Simulation summary

SiI4 on amorphous HfO2 with 6.7 OH/nm², coverage 0.84 per nm², intact / HSE06-D3//r2SCAN+rVV10 (remark: not checked against measurements; one small patch, and a learned potential made the glass; at best metastable, as a reacted form is lower in r2SCAN+rVV10) / ΔE_ads (negative means binding): -2.01 eV
W(NtBu)2(NMe2)2 adsorbed on 4H-SiC(0001), with one OH on each top Si atom, coverage 0.56 per nm², intact / RPBE-D3//r2SCAN+rVV10 (remark: not checked against measurements; an idealized termination) / ΔE_ads (negative means binding): -0.79 eV
NH3 on Si-terminated tetragonal MoSi2(112) / RPBE//rev-vdW-DF2 (remark: the same calculation in rev-vdW-DF2 missed its lab check) / binding energy to the surface (negative if bound): -0.59 eV
Si(OEt)4 adsorbed on bare Mo(110), coverage 0.89 per nm², intact / r2SCAN+rVV10 (remark: this method missed its lab check; partly dissociated, with a bond stretched by over 18%) / ΔE_ads (negative means binding): -2.35 eV
SiH3Cl adsorbed on Si-terminated IrSi(011) (axes b < a < c) / r2SCAN+rVV10//rev-vdW-DF2 (remark: the same calculation in rev-vdW-DF2 missed its lab check; some starts fell apart, so it may be short-lived) / binding energy to the surface (negative if bound): -0.46 eV / ΔE_f (vs. SiH4(g), HCl(g), H2(g)): -1.25 eV
SiHMe3 adsorbed on Ru(0001), with a quarter layer of O in hcp hollows (2×2), coverage 0.99 per nm², intact / vdW-DF2 (remark: not checked against measurements; at best metastable, as a reacted form is lower in r2SCAN+rVV10) / ΔE_ads (negative means binding): -0.95 eV
acetylacetone (enol) adsorbed on hydroxylated wurtzite ZnO(10-10), with 3.0 terminal OH, 3.0 bridging OH and 3.0 H2O per nm², coverage 0.75 per nm², intact / r2SCAN+rVV10 (remark: not checked against measurements; at best metastable, as a reacted form is lower in r2SCAN+rVV10) / ΔE_ads (negative means binding): -0.73 eV
AlMe3 adsorbed on β-Si3N4(0001) with 6.0 NH2 and 6.0 NH per nm², coverage 0.67 per nm², intact / RPA+rSE@PBEsol//r2SCAN+rVV10 (remark: not checked against measurements; counts from the monomer, though the vapour can be largely dimers) / ΔE_ads (negative means binding): -1.40 eV
atomic N adsorbed on dried amorphous SiO2, with strained, exposed Si and 1.4 free OH per nm², coverage 0.69 per nm² / HSE06-D3//r2SCAN+rVV10 (remark: the same calculation in r2SCAN+rVV10 missed its lab check; one small patch, and a learned potential made the glass; the surface is metastable, as it has a lower form; a bond of the surface opens) / ΔE_ads (negative means binding): -1.84 eV / E_ads (vs. ½ N2): 3.07 eV
W((CH3)3CN)2(N(CH3)2)2 adsorbed on W(110) / RPBE//rev-vdW-DF2 (remark: the same calculation in rev-vdW-DF2 missed its lab check) / binding energy to the surface (negative if bound): -0.61 eV / formation energy taking W(s), CH4(g), NH3(g) and H2(g) as the reference states: 11.99 eV
CO(ads) on N-precovered Rh(111) with an N areal density of 6.0 × 10^14 cm⁻², 1.01 nm² cell / RPBE//rev-vdW-DF2 (remark: the same calculation in rev-vdW-DF2 missed its lab check on clean surfaces; the layer has a lower arrangement that the search missed) / binding energy to the surface (negative if bound): -1.37 eV / change in adsorption energy relative to the clean surface (positive = weaker binding): 0.21 eV
H2O on Ge(111) terminated by one Cl atom per surface Ge atom, coverage 0.80 per nm², intact / RPBE-D3//r2SCAN+rVV10 (remark: not checked against measurements) / ΔE_ads (negative means binding): -0.14 eV